DFT results

In3Se4 (#166), (0001) surface plane by r2SCAN -> E_vac − EF 5.13 eV
NaC6 (#71), spin-orbit: if heavy by linear response in r2SCAN -> total EPC strength 0.82
Ba3Th3Au6Sb8 (R3) by r2SCAN+rVV10 -> bulk modulus K 73 GPa
ordered Mg0.25Cd0.75Sb2 (#21), temperature: 300 by r2SCAN+rVV10 -> c-axis κ_lat at 300 K from first-principles Boltzmann transport (r²SCAN) 1.88 W/mK
KLuMg6Se2S6 (R-3m) by HSE06 -> volume 24.1 Å3/atom
Ca3NdO4 (#221), compare: mixture by LDA (remark: 4f levels left out) -> volume in the local-density approximation 13.66 Å3/atom, formation energy in the local density approximation -3.230 eV per atom
1T-NbS2 (#164) by r2SCAN, from the optical spectrum -> conduction-electron plasma energy 4.58 eV
Li2CuVO4 (#31), (230) surface plane by r2SCAN -> γ_surf 0.54 J/m2
Ba3Bi2 (Pnma) by HSE06 -> theoretical electronic band gap 0.69 eV
Cu2Ge (#62) by r2SCAN -> bulk modulus K 107 GPa
LiZr3C2ON (#123) by r2SCAN -> magnetic moment per atom 0.00 Bohr magnetons per atom
ZnAl4ON4 (#36) by GW (G0W0 from r2SCAN) -> theoretical electronic band gap 5.08 eV
Cs8Rb9O4 (#147), (01-12) surface plane by r2SCAN+rVV10 -> γ_surf 0.15 J/m2
Ba2CdSe3 (#62), temperature: 300 by Boltzmann equation in the hybrid HSE06 -> direction-averaged lattice thermal conductivity κ_lat at 300 K from the HSE06 phonon BTE 1.01 W/mK, lowest directional lattice thermal conductivity at 300 K from the Boltzmann transport equation with HSE06 0.71 W/mK, lattice thermal conductivity anisotropy ratio κ_max/κ_min at 300 K (BTE, HSE06) 2.03, HSE06-BTE average phonon linewidth normalized by frequency at 300 K 2.29 %, proportion of lattice thermal conductivity due to interband phonon tunnelling at 300 K (Boltzmann transport, HSE06) 13.63 %
V3SbO10 (#1) by r2SCAN+rVV10 -> volume 10.5 Å3/atom
Zr4Ni2N (Fd-3m) by r2SCAN -> magnetic moment per atom 0.00 Bohr magnetons per atom